Calculations on BaBe2NiB2O6F2 (space group P-3) with PET-OMat-S (machine-learned potential) yield a VRH shear modulus G of 69.10 GPa, a VRH-averaged elastic modulus E of 169.8 GPa, an elastic stiffness c11 of 294.4 GPa, an elastic stiffness c12 of 86.41 GPa, an elastic stiffness c13 of 41.52 GPa and an elastic stiffness c33 of 118.2 GPa.
Calculations on MgCd4SSe4 (space group R3m) with PET-OMat-S (machine-learned potential) yield a VRH shear modulus G of 15.47 GPa, a VRH-averaged elastic modulus E of 41.70 GPa, an elastic stiffness c11 of 70.78 GPa, an elastic stiffness c12 of 35.20 GPa, an elastic stiffness c13 of 30.94 GPa and an elastic stiffness c33 of 75.72 GPa.
Calculations on Ta5W4Al (space group P4/mmm) with EAM (force field) yield a VRH shear modulus G of 83.26 GPa, a VRH-averaged elastic modulus E of 219.6 GPa, an elastic stiffness c11 of 293.1 GPa, an elastic stiffness c12 of 159.2 GPa, an elastic stiffness c13 of 161.2 GPa and an elastic stiffness c33 of 272.6 GPa.
With PET-OMAD-S (machine-learned potential), we obtain for InGa3Al2N6 (space group C222) a VRH shear modulus G of 89.05 GPa, a VRH-averaged elastic modulus E of 228.5 GPa, a Hill-averaged Poisson ratio of 0.283, an empirical-model Hv of 13.45 GPa, a vL (polycrystal) of 7.339 km s⁻¹ and a transverse wave speed cT in a polycrystalline solid of 4.036 km s⁻¹.
Calculations on WRu6Ti5 (space group Cmmm) (on the lattice of WRu6Al5) with PET-OMat-S (machine-learned potential) yield a VRH shear modulus G of 120.9 GPa, a VRH-averaged elastic modulus E of 317.9 GPa, a Hill-averaged Poisson ratio of 0.315, a vL (polycrystal) of 6.588 km s⁻¹, a transverse wave speed cT in a polycrystalline solid of 3.425 km s⁻¹ and a Debye characteristic temperature from elastic data of 475.5 K.
With PET-OMat-S (machine-learned potential), we obtain for WMn2Zn (space group P4/mmm) a VRH shear modulus G of 78.37 GPa, a VRH-averaged elastic modulus E of 191.4 GPa, an elastic stiffness c11 of 170.9 GPa, an elastic stiffness c12 of 78.37 GPa, an elastic stiffness c13 of 77.94 GPa and an elastic stiffness c33 of 226.2 GPa.
Calculations on RbLiGeF6 (space group P312) with PET-MAD-S 1.6 (machine-learned potential) yield a VRH shear modulus G of 15.17 GPa, a VRH-averaged elastic modulus E of 39.18 GPa, an elastic stiffness c11 of 53.35 GPa, an elastic stiffness c12 of 20.60 GPa, an elastic stiffness c13 of 19.46 GPa and an elastic stiffness c33 of 55.74 GPa.
Calculations on In3Al2AsSb4 (space group C2) with MACE-MPA-0+D3(BJ) (machine-learned potential) yield a VRH shear modulus G of 20.31 GPa, a VRH-averaged elastic modulus E of 53.88 GPa, a Hill-averaged Poisson ratio of 0.326, an empirical-model Hv of 3.067 GPa, a vL (polycrystal) of 3.898 km s⁻¹ and a transverse wave speed cT in a polycrystalline solid of 1.979 km s⁻¹.
Calculations on AuPO2 (space group Pm) with r2SCAN+D3(BJ) yield a VRH shear modulus G of 29.12 GPa, a VRH-averaged elastic modulus E of 73.64 GPa and a Hill-averaged Poisson ratio of 0.264.
With PET-OMAD-S (machine-learned potential), we obtain for SrLaCu2Al12 (space group I4/mmm) a VRH shear modulus G of 34.52 GPa, a VRH-averaged elastic modulus E of 88.67 GPa, an elastic stiffness c11 of 110.0 GPa, an elastic stiffness c12 of 32.68 GPa, an elastic stiffness c13 of 55.06 GPa and an elastic stiffness c33 of 116.9 GPa.
Calculations on MgAl2SnO6 (space group P-3m1) with MACE-MPA-0+D3(BJ) (machine-learned potential) yield a VRH shear modulus G of 66.30 GPa, a VRH-averaged elastic modulus E of 167.6 GPa, an elastic stiffness c11 of 294.9 GPa, an elastic stiffness c12 of 115.4 GPa, an elastic stiffness c13 of 64.45 GPa and an elastic stiffness c33 of 118.0 GPa.
Calculations on Na3NO3Se (space group R3c) with MACE-MPA-0 (machine-learned potential) yield a VRH shear modulus G of 12.54 GPa, a VRH-averaged elastic modulus E of 34.03 GPa, an elastic stiffness c11 of 48.25 GPa, an elastic stiffness c12 of 29.81 GPa, an elastic stiffness c13 of 35.55 GPa and an elastic stiffness c33 of 66.85 GPa.